Simulation summary

Cu substituting for Ru at the coincidence interface of RuAl(110) with Ti(0001), one solute atom per 1.26 nm², matched at 10:18 surface cells, rotated by 5.3°, Ti strained by -2.2% and -4.2%
functional: PBEsol
remark: not checked against measurements; an idealized interface, with no sites tried inside the Ti
min E_seg vs. substitutional solute in bulk RuAl (E_seg < 0: segregation favored): 0.06 eV

substitutional Mg on Al sites at the RuAl(110)/O-terminated α-quartz SiO2(0001) coincidence interface, area per solute 1.26 nm², supercell with 10:6 surface cells, rotation angle 0°, in-plane strains in SiO2 of 1.1% and -1%
functional: r2SCAN
remark: not checked against measurements; an idealized interface, with no sites tried inside the SiO2; the partner has distorted; may not be fully relaxed; the host has moments that may be an artifact; the interface was relaxed in a higher electronic state
min E_seg vs. substitutional solute in bulk RuAl (E_seg < 0: segregation favored): -2.30 eV